Computed values

Task: estimate the a collision-limit estimate on PBE0-D3(BJ) result for the gas-phase reaction BEtCl2 → BCl2 + Et (remark: not checked against measurements).
Answer: log10 of an upper bound on the high-pressure rate constant in s⁻¹ at 200 °C -26.1, log10 of an upper bound on the high-pressure rate constant in s⁻¹ at 300 °C -18.1 and log10 of an upper bound on the high-pressure rate constant in s⁻¹ at 400 °C -12.5

Task: estimate the a collision-limit estimate on CCSD(T)//PBE0-D3(BJ) result for the gas-phase reaction InEtCl2 → InEtCl + Cl (remark: not checked against measurements).
Answer: log10 of an upper bound on the high-pressure rate constant in s⁻¹ at 200 °C -23.9, log10 of an upper bound on the high-pressure rate constant in s⁻¹ at 300 °C -16.7 and log10 of an upper bound on the high-pressure rate constant in s⁻¹ at 400 °C -11.6

Task: estimate the a collision-limit estimate on ωB97M(2)//PBE0-D3(BJ) result for the gas-phase reaction SiCl3(hfac) → SiCl3 + hfac (hfac: hexafluoroacetylacetonato) (remark: not checked against measurements).
Answer: log10 of an upper bound on the high-pressure rate constant in s⁻¹ at 200 °C -25.4, log10 of an upper bound on the high-pressure rate constant in s⁻¹ at 300 °C -17.3 and log10 of an upper bound on the high-pressure rate constant in s⁻¹ at 400 °C -11.6

Q: What does a collision-limit estimate on ωB97M-V//PBE0-D3(BJ) give for the gas-phase reaction [GaFCl2]2 → 2 GaFCl2 (remark: not checked against measurements)?
A: The log10 of an upper bound on the high-pressure rate constant in s⁻¹ at 200 °C is 2.0, the log10 of an upper bound on the high-pressure rate constant in s⁻¹ at 300 °C is 5.1 and the log10 of an upper bound on the high-pressure rate constant in s⁻¹ at 400 °C is 7.2.

Q: What does a collision-limit estimate on r2SCAN-D4//PBE0-D3(BJ) give for the gas-phase reaction Rh(EtCp)(CO)2 → Rh(EtCp)(CO) + CO (remark: not checked against measurements; the program warned about an electronic state; a ground state's spin is unsure)?
A: The log10 of an upper bound on the high-pressure rate constant in s⁻¹ at 200 °C is -9.3, the log10 of an upper bound on the high-pressure rate constant in s⁻¹ at 300 °C is -4.5 and the log10 of an upper bound on the high-pressure rate constant in s⁻¹ at 400 °C is -1.1.

Q: What does a collision-limit estimate on r2SCAN-D4//PBE0-D3(BJ) give for the gas-phase reaction SeMe(NHtBu) → SeMe + NHtBu (remark: not checked against measurements)?
A: The log10 of an upper bound on the high-pressure rate constant in s⁻¹ at 200 °C is -3.9, the log10 of an upper bound on the high-pressure rate constant in s⁻¹ at 300 °C is 0.1 and the log10 of an upper bound on the high-pressure rate constant in s⁻¹ at 400 °C is 2.9.

Q: What does a collision-limit estimate on CCSD(T)//PBE0-D3(BJ) give for the gas-phase reaction AuMe(NCMe) → AuMe + MeCN (NCMe: acetonitrile) (remark: not checked against measurements)?
A: The log10 of an upper bound on the high-pressure rate constant in s⁻¹ at 200 °C is 5.9, the log10 of an upper bound on the high-pressure rate constant in s⁻¹ at 300 °C is 7.9 and the log10 of an upper bound on the high-pressure rate constant in s⁻¹ at 400 °C is 9.2.

Task: estimate the a collision-limit estimate on r2SCAN-D4//PBE0-D3(BJ) result for the gas-phase reaction Si(NMe2)3(hmds) → Si(NMe2)3 + hmds (hmds: bis(trimethylsilyl)amido) (remark: not checked against measurements).
Answer: log10 of an upper bound on the high-pressure rate constant in s⁻¹ at 200 °C -24.3, log10 of an upper bound on the high-pressure rate constant in s⁻¹ at 300 °C -16.0 and log10 of an upper bound on the high-pressure rate constant in s⁻¹ at 400 °C -10.3